free-standing Hf0.5Zr0.5O2 slab (parent phase: polar orthorhombic Pca21, orientation: (101), cation layers: 8), c-axis polarization, alternating hafnium and zirconium planes, uptake of 4 H2O per face, negative face gaining 1 H⁺ from the positive face, both per 37 Å² cell by r2SCAN+rVV10 (remark: not checked against measurements) -> cation layer 7–8 spacing change vs. bulk (layer 1 at the positive polar face) -1.2 %
V_O in a-In-Ga-Zn-O (In:Ga:Zn = 2:1:1), 171-atom supercell, sample 6, EF at the CBM, referenced to ½O2 by r²SCAN (remark: a learned potential made the glass; not checked against measurements) -> defect formation energy at the lowest-energy site, q = +2 1.69 eV, defect formation energy at the lowest-energy site, q = 0 2.71 eV
aqueous-phase conversion of [Ge(OH)5]⁻ to [Ge(OH)6]²⁻ that consumes H2O and liberates H⁺ by PBE0-D3(BJ)/SMD//B3LYP-D4 with 12 explicit outer waters (remark: the same calculation in ωB97M-V/SMD missed its lab check; the method's mean absolute error on like measurements is 2.2 log units) -> pK_a at 25 °C 11.4
clean Cu(111), tetrakis(tert-butoxo)hafnium adsorbed on a full inhibitor layer of butanethiol (bound by BuSH → C4H9S* + ½ H2; 6.1 per nm²), less one molecule per cell,, supercell area 1.48 nm², p_gas = 10 Pa by transition-state theory on optB88-vdW//r2SCAN+rVV10 (remark: not checked against measurements; with estimated vibrations) -> log10(θ) at adsorption-desorption equilibrium for the intact molecule, 250 °C, reactions ignored -6.1
rutile TiO2 in P42/mnm, interstitial H, charge 0, spin 1/2, about C1 symmetry, nucleus: O with 3 Ti at 1.88 to 2.02 Å, 2.02 Å from the atom with the most spin by r2SCAN on HSE06 geometries -> integrated spin magnetization in the atom's Voronoi volume 0.011 electrons
Ag_6 adsorbed on F-for-N substituted TiN(111) (the next N layer fully replaced by F), minimum-energy configuration found, non-reacted with the surface by GGA-PBEsol (remark: the same calculation in r2SCAN+rVV10 missed its lab check; a larger cell may hold a lower, longer shape; an idealized termination) -> island binding energy per atom with respect to well-separated adatoms (> 0 if bound) 1.63 eV, per-atom energy with the bulk metal as zero 1.42 eV, binding energy per atom relative to free atoms (positive = bound) 1.67 eV, fragmentation energy into adsorbed clusters of 4 and 2 atoms 2.41 eV, fragmentation energy into adsorbed clusters of 3 and 3 atoms 3.10 eV
an isolated pair of neutral Mo and Bi atoms, lowest electronic state found, spin-unrestricted by scalar-relativistic Hartree-Fock (remark: unlike r2SCAN's) -> number of excess majority-spin electrons at a distance of 0.4 Å 3, number of excess majority-spin electrons at a distance of 0.5 Å 3, number of excess majority-spin electrons at a distance of 1.4 Å 5, number of excess majority-spin electrons at a distance of 1.5 Å 5, number of excess majority-spin electrons at a distance of 1.6 Å 5, number of excess majority-spin electrons at a distance of 1.8 Å 5
a shorted capacitor of wurtzite Al0.67Sc0.33N (0001) between Al(111) electrodes, 8 cation planes thick, ordered alloy with zigzag chains of the rarer cation, fcc Al strained to fit the film, abrupt single-domain model, with 1/3 N removed for each outermost cation at its top interface, at the top electrode by PBEsol with a finer k-mesh on r2SCAN+rVV10 geometries (remark: the same calculation in r2SCAN+rVV10 missed its lab check; an electrode reconstructed; includes any change in the interface's bonding) -> ferroelectric modulation of the electron barrier height (polarisation away from minus towards the electrode) 0.22 eV
monoclinic hafnium dioxide in P21/c, Re_Hf, total magnetic moment 3 μB for q = -2 and 2 μB for q = -3, metastable configuration at q = -3 by HSE06 (remark: one charge is never the lowest (negative U); the spin is unsure; the host also self-traps holes; such energies were too low in their lab check) -> vertical transition energy for radiative hole capture, initial charge state -3 4.54 eV
gaseous NbCl⁺, quartet, cation of: niobium monochloride by ωB97X-D3(BJ) -> zero-point energy 0.029 eV, harm. freq. 467 cm-1
a-Si3N4 with 4.3 NH2/nm² and 4.3 NH/nm², reaction N-H* + AsH3 → N-AsH2* + H2, 1.16 nm² supercell by ωB97M-V//r2SCAN+rVV10 (remark: r2SCAN+rVV10 missed its lab check on barriers; its edge-sharing tetrahedra may be unusually reactive; one patch of a glass that a learned potential made; the saddle covers only part of the step; the slab has a lower form) -> reaction barrier from the adsorbed state 2.50 eV, saddle-point energy relative to the isolated reactants 2.08 eV
the aqueous cleavage of the Si-Cl bond of Si(OH)3-Cl by water, 3 further explicit waters, in pure water, associative path by ωB97M-V/SMD//B3LYP-D4 (remark: this method missed its lab check) -> Δ‡G at 25 °C (greatest increase from the reactants or any preceding local minimum) 39.2 kJ/mol, log10(k_Eyring/s⁻¹) per bond at 25 °C in pure water 5.9
Pb interstitial in hydrogenated amorphous silicon carbonitride (a-SiCN:H, 39 at.% H), charge state 0, averaged over cells by r²SCAN (remark: the glass is a bond-switching model) -> Bader charge of Pb in the initial-state minimum before the hop 0.83 e, total magnetisation at the starting point of the migration path 0 μ_B, shortest interatomic distance to Pb in the initial state of migration 2.13 angstrom, host strain energy at the start of the migration path 3.76 eV
amorphous In-Ga oxide (In:Ga = 3:1), O atom (bonded to 2 In and 1 Ga; 3.28 Å from the defect) at an O vacancy holding one H (charge +1; as H on metal; the missing O was bonded to 1 In and 2 Ga; nearest metals Ga at 2.1 Å, In at 2.3 Å, Ga at 2.7 Å, Ga at 3.3 Å and In at 3.5 Å) by r²SCAN (remark: not checked against measurements; a learned potential made the glass; without the cell's charged background, about 0.2 eV higher per unit of positive charge; with the core hole its sign may differ) -> initial-state O 1s binding energy relative to the average for oxygen in the defect-free film -0.28 eV, O 1s binding energy shift in the initial-state approximation, relative to the same atom without the defect 0.03 eV
Si36N22C28H54 model of a-SiCN:H at 39 at% H, reaction Si-CH3 + H2O → Si-OH + CH4 of one molecule with one Si-CH3 bond, TS for breaking one 1.87 Å Si-C bond singled out for low TS energy, attacked Si center bearing 2 N and 2 C, outgoing C attached to 3 H and 1 Si with its other bonds 109°, 110° and 114° from the one that breaks by r2SCAN+rVV10 (remark: the glass is a bond-switching model) -> imaginary frequency (rest of the glass fixed) 721 cm-1, r(Si_attacked–C_leaving) 2.24 angstrom, r(Si_attacked–O_molecule) 1.93 angstrom, O(molecule)–H(transferred) distance 1.08 angstrom, distance of the transferred hydrogen atom from the leaving carbon atom 1.60 angstrom
α-quartz silicon dioxide, Ir_i, total magnetic moment 0 μB for q = +3 and 1 μB for q = +2, metastable configuration at q = +2 by r²SCAN (remark: a lower electronic state was found; an unsure charge correction; one charge would lose its carrier to a band; such energies were too low in their lab check) -> vertical optical emission energy, conduction band to defect, charge +3 before capture 5.49 eV, vertical valence-band-to-defect transition energy, initial charge +3 1.11 eV
elementary step Mo(CH2CHCHCH2)2* + * → Mo(CH2CHCHCH2)(CH2CHCCH2)* + H* on Mo(110) by harmonic transition-state theory on optB88-vdW//rev-vdW-DF2 (remark: the same calculation in rev-vdW-DF2 missed its lab check on barriers; the barrier may be far too high, as the path may not begin at the reactant's lowest pose) -> log10 of the forward rate coefficient in s⁻¹ at 200 °C 3.0, log10 of the forward rate coefficient in s⁻¹ at 300 °C 4.8, log10 of the forward rate coefficient in s⁻¹ at 400 °C 6.0, 300 °C reverse rate constant per site at unit coverages, log10(k/s⁻¹) 1.8
MgO (magnesia) in Fm-3m, pure shear stress on the (110) plane in the [001] direction by r²SCAN -> ε⊥ (normal to the slip plane) at shear strain γ = 1.4% 0.0 %, ε⊥ (normal to the slip plane) at shear strain γ = 3.5% 0.0 %, ε⊥ (normal to the slip plane) at shear strain γ = 7% -0.2 %, ε⊥ (normal to the slip plane) at shear strain γ = 10.5% -0.4 %, ε⊥ (normal to the slip plane) at shear strain γ = 14% -0.6 %, ε⊥ (normal to the slip plane) at shear strain γ = 17.5% -1.0 %
a-InGaZnO (In:Ga:Zn = 1:1:4), Zn atom (bonded to 4 O and 1 H; to 4 O without the defect; 1.73 Å from the defect) at interstitial H (charge -1; as H on metal; nearest metals Zn at 1.6 Å, Zn at 1.7 Å, Zn at 2.9 Å, Ga at 3.2 Å and In at 3.5 Å) by HSE06 on r2SCAN geometries (remark: such values missed their lab check; a learned potential made the glass; usually not the lowest form at this charge; includes a lasting rearrangement of the glass) -> zinc-67 quadrupolar coupling C_Q 11.0 MHz
Pca2₁ HfO2 with 6.25% Er on cation sites, compensated by vacancies on 1.56% of O sites, unstressed, one Hf30Er2O63 special quasi-random structure, single-domain, long axis labelled 1, positive 3 along the polarization relative to the fluorite parent phase by LDA (remark: not checked against measurements) -> piezoelectric modulus d33 -2.6 pm/V, piezoelectric modulus d31 -0.8 pm/V, piezoelectric modulus d32 -2.0 pm/V, piezoelectric modulus d15 -1.2 pm/V, piezoelectric modulus d24 7.6 pm/V, d33,f piezo coefficient of a clamped thin film (c-axis direction) -3.55 pm/V
GaAs(110), with one OH on each top Ga and one H on each top As, etch step *Ga + *OH + HF(g) → *Ga-F + H2O(g) (HF turning OH into H2O), 1.35 nm² surface cell by RPBE//r2SCAN+rVV10 (remark: not checked against measurements; the surface is metastable, as it has a lower form) -> E_ads before reaction (negative = bound) -0.50 eV, ΔE_rxn (separated reactants → separated products) -0.45 eV, energy change from the separated reactants to the products as adsorbed, desorption not included -0.32 eV, desorption energy of the volatile product -0.13 eV
Pb2ZrTiO6 (PZT 50/50) in R3m, Sn_Ti by r²SCAN -> QTAIM charge of the Sn atom with the defect in the 0 charge state 2.61 e
Ca and V co-doped wurtzite AlN (4.17% and 2.08% of cation sites, respectively), fully relaxed, single Al45Ca2VN48 SQS by r2SCAN+rVV10 -> √(C33^D/ρ) 10.63 km/s
ZnO (zinc(II) oxide) in P63mc, 1/6⟨2-203⟩ Frank–Shockley partial, b = 1/6⟨2-203⟩, line direction ⟨11-20⟩, stacking fault on (0001), lowest-energy core structure found, dislocation dipole array with core separation 13 Å by r²SCAN (remark: the same calculation in HSE06 missed its lab check) -> highest occupied level relative to the bulk VBM, over both cores (bulk band gap 1.26 eV) 0.87 eV, LUMO energy above the bulk valence-band edge, both cores considered, with a bulk bandgap of 1.26 eV 1.09 eV